Simulation summary

Formula & Space group & System & Functional & Result \\
\hline
Hf2ZrS3Se3 & Cm & sheet, 2 layers & PBE+D3(BJ) & ionization potential 5.75 eV \\
Ti7CN6 & R-3m & - & PBE & average DOS within approximately ±0.4 eV of the Fermi level 0.379 states/eV per atom \\
WMoSe2Te2 & P3m1 & - & rev-vdW-DF2 & unit-cell parameter a 3.418 Å; lattice parameter c 13.52 Å \\
HfZrN2 & C2/m & (010) surface, 8.1 Å film & revPBE & calculated bandgap 0.00 eV \\
ScCu2InO4 & C2/m & - & MS2 & calculated bandgap 1.20 eV \\
TiWAl6 & Cmmm & neutral titanium monovacancy (V_{Ti}), 32-atom cell & optB88-vdW & average DOS within approximately ±0.4 eV of the Fermi level 0.312 states/eV per atom \\
TlSbPBr & R3m & (11-20)-oriented surface, 4.0 Å film & PBEsol & ionization potential 4.69 eV \\
NbCoPb & F-43m & (110) surface, 6.3 Å film & PBEsol & WF 4.34 eV \\